Ir (Fm-3m), cleavage through a sheet of Zr on Ir sites in the (111) plane, 3.91 Zr per nm² or 1 per 4 primitive cells of the plane, neutral cell, cut between atomic planes 2.22 Å apart; r²SCAN+rVV10 on r²SCAN geometries (remark: the same calculation in r2SCAN missed its lab check); relaxed ΔW_sep per Zr atom (bulk-to-surface E_seg, negative if embrittling): -0.42 eV; relative change in relaxed cleavage energy compared with the pristine crystal: -4.5 %